Computed values

DFT-PBEsol predicts that a (11-20) slab of YAgOSe in R-3m (d_slab = 7.9 Å) has an E_surf of 0.5 J m⁻².

r2SCAN+D3(BJ) predicts that a two-dimensional structure of Hf2TaTe6 in C2/m (1 ML) has a cleavage energy of 0.4 J m⁻².

PET-OMat-S (machine-learned potential) gives Ag4Fe2Sn2Se7S in Pm (remark: not the ground state) a formation energy of -0.2 eV per atom.

DFT-r2SCAN gives the (110) surface of CoPt3 in Pmmm (4.4 Å film) (remark: doubtful) a near-Fermi-level density of states (DOS, window half-width ≈ 0.2 eV) of 1.139 states/eV per atom and a spin polarisation near the Fermi level of -28.21 %.

DFT-PBEsol predicts that Ga12Al9Ge2P19 in P3 (far pair) has a theoretical widest band gap in the vicinity of the Fermi level of 1.245 eV and a theoretical HOMO-LUMO energy gap ΔE_HL of 0.000 eV.

TASK gives the neutral Tl_Ta defect in Fr2TlTaO4 in Imm2 (32-atom host supercell) a theoretical widest band gap in the vicinity of the Fermi level of 2.235 eV and a theoretical HOMO-LUMO energy gap ΔE_HL of 0.387 eV.

MACE-MPA-0 (machine-learned potential) predicts that PbO in P6_3mc (remark: doubtful: it includes the strain energy of another functional's geometry) has a formation energy of -1.2 eV per atom. When PbO (litharge, P4/nmm) is measured, the formation enthalpy is -51.5 kcal/mol (298 K).

DFT-PBEsol predicts that a (100) slab of ordered Mg0.5Hg0.5S in Pna2_1 (d_slab = 14.2 Å) has a theoretical minimum direct band gap of 1.550 eV.

DFT-PBEsol predicts that BaYPt2 in P4/mmm has a near-Fermi-level density of states (DOS, window half-width ≈ 0.2 eV) of 0.439 states/eV per atom, a Fermi velocity averaged over the Fermi surface of 5.933 10⁵ m/s, a shear modulus (VRH average) of 28.53 GPa, an E_Hill of 76.19 GPa, a C11 of 116.9 GPa and a C12 of 57.44 GPa.

mTASK gives a (100) slab of Na2PdH4 in I4/mmm (d_slab = 13.1 Å) an E_vac − E_CBM of 1.7 eV.

DFT-PBEsol predicts that a (11-20) slab of IrRh2Ni2Al5 in R3m (d_slab = 6.2 Å) (remark: doubtful) has a near-Fermi-level density of states (DOS, window half-width ≈ 0.2 eV) of 0.475 states/eV per atom.

DFT-PBEsol predicts that the (110) surface of MgZnTe2 in I-42d (20.0 Å film) has an ionisation energy of 5.5 eV.